First-principles data

## bare Ta(110), surface Ta atom (bonded to 10 Ta, and to Cl and Si of the adsorbate; 0.1 Å above the adsorbate-free surface's top heavy atom; Ta-Ta 2.82 to 3.39 Å, Ta-adsorbate Cl 2.64 Å, Ta-adsorbate Si 2.79 Å) beside reacted SiCl4 (split into ClSi (on Ta) and 3 × Cl (on Ta)), coverage 0.81 per nm²
PBEsol ΔSCF on r2SCAN+rVV10 geometries results
remark: its lab check passed, but had no case like this; other products may be lower
Ta 4f7/2 binding energy (referenced to the Fermi level, calibrated to one measured line): 22.16 eV
ΔEB(Ta 4f7/2) relative to the substrate line: 0.59 eV